Simulation summary

Crystal & Space group & Functional & Rigidity modulus [GPa] & Modulus of elasticity in tension [GPa] & Poisson's ratio (μ) & Mass density [g/cm³] & Bulk modulus under hydrostatic loading [GPa] & A^U \\
\hline
GaIrRhTa & I-4m2, no. 119 & r²SCAN & 93.9 & 251 & 0.34 & 15.3 & 260 & 1.1 \\
Cu$_{3}$HfSc$_{2}$ & Cmmm, no. 65 & r²SCAN & 44.1 & 116 & 0.32 & 7.52 & 108 & 0.37 \\
Sc$_{6}$C$_{2}$OS$_{3}$ & C2/m, no. 12 & r²SCAN & 95.9 & 232 & 0.21 & 3.79 & 134 & 0.06 \\
Al$_{2}$Cr$_{3}$TiC$_{2}$ & P3m1, no. 156 & r²SCAN & 129 & 303 & 0.17 & 4.93 & 154 & 0.01 \\
Sn$_{2}$Rh$_{2}$Sr & I4/mmm, no. 139 & r²SCAN & 38.7 & 100 & 0.30 & 7.77 & 82.1 & 0.20 \\
ordered Sr$_{0.5}$Ca$_{0.5}$VO$_{3}$ & Pmc2$_{1}$, no. 26 & r²SCAN+U & 94.7 & 241 & 0.27 & 4.84 & 178 & 0.16 \\
Al$_{11}$ZnTi$_{4}$ & P4mm, no. 99 & r²SCAN & 91.5 & 217 & 0.19 & 3.71 & 115 & 0.10 \\
IrTa$_{6}$Sb & Pm-3, no. 200 & r²SCAN & 98.6 & 258 & 0.31 & 16.4 & 223 & 0.48 \\
Ni$_{3}$Zr$_{3}$Sb$_{4}$ & I-43d, no. 220 & r²SCAN & 69.0 & 176 & 0.27 & 8.28 & 128 & 0.03 \\
NiMg$_{14}$CuO$_{16}$ & P4/mmm, no. 123 & r²SCAN+U & 125 & 301 & 0.21 & 4.01 & 170 & 0.17 \\
CaAu2ZnGa2 & P-3m1 & r²SCAN & 23.9 & 64.9 & 0.36 & 9.10 & 71.3 & 1.8 \\
Y2MgSb4 & P-4m2 & r²SCAN+rVV10 & 32.5 & 82.7 & 0.27 & 5.84 & 57.8 & 0.59 \\